We ran r²SCAN+rVV10 on triclinic GeAsP [#1] and found that its nearest neighbours (P–P) is 2.23 Å, its nearest neighbours (As–P) is 2.33 Å and its nearest neighbours (Ge–P) is 2.35 Å.
When monoclinic YScO2Se [#11] is calculated with r²SCAN, the gap slope with pressure is 17.5 meV/GPa, the calculated gap slope with log volume is -1.43 eV, the calculated least direct gap slope with log volume is -0.67 eV and the hydrostatic bulk modulus is 82.0 GPa.
When LaZn5Ga7 [Imm2] is calculated with r²SCAN, the width of hyperbolic range is 0.00 eV and the mean interband ε2 from 800 to 2500 nm is 94.
We ran r²SCAN+U on monoclinic barium hafnium vanadium oxide (Ba3Hf2VO9) [#12] and found that its volume is 13.8 Å³/atom.